Simulation summary

When HfTi4Mn (space group C2/m) (-3.6% biaxial strain in the (001) plane, other dimensions held) is calculated with hybrid DFT (HSE06), the density of electronic states g(E) within roughly 0.2 eV on either side of the Fermi level is 0.447 states/eV per atom, the strain energy is 49.53 meV atom⁻¹ and the ⟨σ<sub>∥</sub>⟩ (tension positive) is -14.20 GPa.

We ran r2SCAN+SOC on AuCd-type MoPt (+3.6% shear strain between [010] and [001]) and found that its density of electronic states g(E) within roughly 0.2 eV on either side of the Fermi level is 0.666 states/eV per atom, its Fermi velocity averaged over the Fermi surface is 3.811 10⁵ m/s, its strain energy is 8.214 meV atom⁻¹ and its shear stress is 4.794 GPa.

When Se<sub>3</sub>SnTeZr (space group P3m1) (on the lattice of ZrTiSe3Te) is calculated with DFT (LDA), the density of electronic states g(E) within roughly 0.2 eV on either side of the Fermi level is 0.368 states/eV per atom.

When ordered RhCd<sub>0.5</sub>Hg<sub>1.5</sub> (space group Cmmm) is calculated with DFT (r2SCAN), the density of electronic states g(E) within roughly 0.2 eV on either side of the Fermi level is 0.348 states/eV per atom.

When Ge<sub>3</sub>MoSiW (space group Cm) (-0.5% uniaxial strain along [100]) is calculated with DFT (r2SCAN), the density of electronic states g(E) within roughly 0.2 eV on either side of the Fermi level is 0.129 states/eV per atom, the strain energy is 0.454 meV atom⁻¹ and the uniaxial stress (+ tensile, − compressive) is -2.036 GPa.

When As<sub>2</sub>BaCu (space group Cmcm) (-0.5% biaxial strain in the (001) plane) is calculated with hybrid DFT (HSE06), the density of electronic states g(E) within roughly 0.2 eV on either side of the Fermi level is 0.225 states/eV per atom.

When AlBaSc (space group P4/nmm) (on the lattice of BaScSn) is calculated with HISS, the density of electronic states g(E) within roughly 0.2 eV on either side of the Fermi level is 0.193 states/eV per atom.

We ran DFT-PBEsol on K<sub>2</sub>NiO<sub>2</sub>S<sub>2</sub>Sr<sub>2</sub> (space group I4/mmm) (on the lattice of Sr2K2NiO2Se2) and found that its density of electronic states g(E) within roughly 0.2 eV on either side of the Fermi level is 0.414 states/eV per atom, its spin polarization near the Fermi level is -76.58 % and its maximum site-projected spin moment is 1.004 μ_B.

We ran r2SCAN+rVV10 on FeGa<sub>5</sub>La (space group P4/mmm) (remark: not the ground state; doubtful) and found that its density of electronic states g(E) within roughly 0.2 eV on either side of the Fermi level is 0.471 states/eV per atom.

When IrTa<sub>2</sub>W (space group Fm-3m) is calculated with DFT-PBEsol (remark: doubtful), the density of electronic states g(E) within roughly 0.2 eV on either side of the Fermi level is 0.677 states/eV per atom and the Fermi velocity averaged over the Fermi surface is 4.418 10⁵ m/s.

We ran hybrid DFT (HSE06) on As<sub>3</sub>In<sub>5</sub>NSb (space group R3m) and found that its density of electronic states g(E) within roughly 0.2 eV on either side of the Fermi level is 0.072 states/eV per atom.

We ran DFT-PBEsol on Rh<sub>2</sub>W (space group Immm) (on the lattice of WCo2) and found that its density of electronic states g(E) within roughly 0.2 eV on either side of the Fermi level is 0.786 states/eV per atom and its Fermi velocity averaged over the Fermi surface is 4.889 10⁵ m/s.

We ran DFT-PBEsol on NbSe<sub>2</sub>Te<sub>2</sub>W (space group P3m1) and found that its density of electronic states g(E) within roughly 0.2 eV on either side of the Fermi level is 0.569 states/eV per atom.

We ran HLE17 on InBi (space group P4/nmm) (+0.75% shear strain between [100] and [001]) and found that its density of electronic states g(E) within roughly 0.2 eV on either side of the Fermi level is 0.262 states/eV per atom and its Fermi velocity averaged over the Fermi surface is 6.621 10⁵ m/s.

We ran DFT (r2SCAN) on Mo<sub>2</sub>Si (space group P-3m1) and found that its density of electronic states g(E) within roughly 0.2 eV on either side of the Fermi level is 0.601 states/eV per atom, its Fermi velocity averaged over the Fermi surface is 5.838 10⁵ m/s, its direction-averaged Drude plasma frequency is 6.762 eV, its in-plane Drude plasma frequency is 6.211 eV, its intraband plasma frequency ω<sub>p</sub> (E ∥ c) is 7.748 eV and its product of resistivity and electron mean free path, averaged over directions is 7.721 10⁻¹⁶ Ω m².

We ran DFT (LDA) on HfScSnZn (space group P4mm) and found that its density of electronic states g(E) within roughly 0.2 eV on either side of the Fermi level is 1.030 states/eV per atom and its Fermi velocity averaged over the Fermi surface is 2.512 10⁵ m/s.

When Cu<sub>2</sub>In (space group Cmcm) (+1.5% biaxial strain in the (001) plane, other dimensions held) is calculated with DFT (r2SCAN), the density of electronic states g(E) within roughly 0.2 eV on either side of the Fermi level is 0.271 states/eV per atom, the strain energy is 3.531 meV atom⁻¹ and the ⟨σ<sub>∥</sub>⟩ (tension positive) is 2.393 GPa.

When CN<sub>3</sub>RuTa<sub>3</sub> (space group Pm) is calculated with AM05, the density of electronic states g(E) within roughly 0.2 eV on either side of the Fermi level is 0.200 states/eV per atom.

We ran r2SCAN-L on AgMgPtSc (space group F-43m) and found that its density of electronic states g(E) within roughly 0.2 eV on either side of the Fermi level is 0.595 states/eV per atom and its Fermi velocity averaged over the Fermi surface is 5.916 10⁵ m/s.

We ran HSE03 on MgCuZn2 (space group P4/mmm) and found that its density of electronic states g(E) within roughly 0.2 eV on either side of the Fermi level is 0.217 states/eV per atom and its Fermi velocity averaged over the Fermi surface is 11.38 10⁵ m/s.

When Pd<sub>3</sub>S<sub>2</sub> (space group R32) is calculated with r2SCAN-L, the density of electronic states g(E) within roughly 0.2 eV on either side of the Fermi level is 0.395 states/eV per atom.

When AgTiZr (space group I4mm) is calculated with rev-vdW-DF2, the density of electronic states g(E) within roughly 0.2 eV on either side of the Fermi level is 0.757 states/eV per atom, the Fermi velocity averaged over the Fermi surface is 3.125 10⁵ m/s, the Hill shear modulus is 45.33 GPa, the isotropic Young's modulus in the Voigt–Reuss–Hill (VRH) scheme is 119.9 GPa, the elastic constant C<sub>11</sub> is 173.3 GPa and the elastic constant C<sub>12</sub> is 60.02 GPa.

When the strontium hafnium nickel arsenide SrHfNiAs<sub>2</sub> (space group I-4m2) (in the unit cell of SrTiNiAs<sub>2</sub>) is calculated with DFT (r2SCAN), the density of electronic states g(E) within roughly 0.2 eV on either side of the Fermi level is 0.079 states/eV per atom.

When Ag<sub>2</sub>CaIn (space group Fm-3m) (on the lattice of YAg2In) is calculated with hybrid DFT (HSE06), the density of electronic states g(E) within roughly 0.2 eV on either side of the Fermi level is 0.363 states/eV per atom.

When Cu<sub>3</sub>Ta (space group Pm-3m) is calculated with DFT (r2SCAN), the density of electronic states g(E) within roughly 0.2 eV on either side of the Fermi level is 1.391 states/eV per atom and the Fermi velocity averaged over the Fermi surface is 2.527 10⁵ m/s.

When ordered W<sub>0.5</sub>Mo<sub>0.5</sub>Ru (space group I4/mmm) is calculated with LAK, the density of electronic states g(E) within roughly 0.2 eV on either side of the Fermi level is 1.009 states/eV per atom and the Fermi velocity averaged over the Fermi surface is 5.538 10⁵ m/s.

We ran LDA (VWN) on AgCdCuSc (space group F-43m) and found that its density of electronic states g(E) within roughly 0.2 eV on either side of the Fermi level is 0.645 states/eV per atom and its Fermi velocity averaged over the Fermi surface is 4.989 10⁵ m/s.

When CN<sub>2</sub>TiV<sub>2</sub> (space group P3m1) is calculated with DFT-PBEsol, the density of electronic states g(E) within roughly 0.2 eV on either side of the Fermi level is 0.692 states/eV per atom, the spin polarization near the Fermi level is -1.14 %, the Hill shear modulus is 187.2 GPa, the isotropic Young's modulus in the Voigt–Reuss–Hill (VRH) scheme is 466.3 GPa, the elastic constant C<sub>11</sub> is 554.5 GPa and the elastic constant C<sub>12</sub> is 180.8 GPa.

When L12 TaCo3 (space group Pm-3m) is calculated with mBEEF, the density of electronic states g(E) within roughly 0.2 eV on either side of the Fermi level is 0.619 states/eV per atom and the Fermi velocity averaged over the Fermi surface is 3.143 10⁵ m/s.

We ran DFT (r2SCAN) on Ir<sub>5</sub>Ni (space group P4/mmm) (+2% biaxial strain in the (110) plane) and found that its density of electronic states g(E) within roughly 0.2 eV on either side of the Fermi level is 1.024 states/eV per atom and its ⟨σ<sub>∥</sub>⟩ (tension positive) is 10.86 GPa.

We ran DFT (r2SCAN) on Ta4AuC2As (space group P-6m2) and found that its density of electronic states g(E) within roughly 0.2 eV on either side of the Fermi level is 0.299 states/eV per atom.

We ran hybrid DFT (HSE06) on HfPdZnZr (space group P4mm) and found that its density of electronic states g(E) within roughly 0.2 eV on either side of the Fermi level is 0.676 states/eV per atom and its Fermi velocity averaged over the Fermi surface is 3.643 10⁵ m/s.